Simulation summary

crystal & system & method & remark & result \\
\hline
reaction Ir(EtCp)(chd)* → Ir(cyclo[CH2CHCHCHCHCH])(EtCp)* + H* on Ir(111) precovered with 5.6 NH per nm² & 1.61 nm² cell, chd: 1,3-cyclohexadiene & optB88-vdW//rev-vdW-DF2 & the same calculation in rev-vdW-DF2 missed its lab check on clean surfaces' barriers; the layer rearranges into a lower form than its reference; counts from the reactant's rearranged layer; the search may have missed a lower arrangement of the layer & activation barrier from the adsorbed reactant 1.14 eV \\
loss of one H atom from adsorbed H2O to the Rh(211) surface, leaving OH* and H*, at a chlorine precoverage of 5.6 atoms per nm² & lateral cell area: 1.07 nm² & rev-vdW-DF2 & this method missed its lab check on clean surfaces' barriers & activation barrier from the adsorbed reactant 1.13 eV; reverse activation barrier from the separately adsorbed products 0.67 eV; energy of the transition state relative to the gas-phase reactant 0.40 eV; energy of the transition state less that on the clean surface, both relative to the gas 0.42 eV \\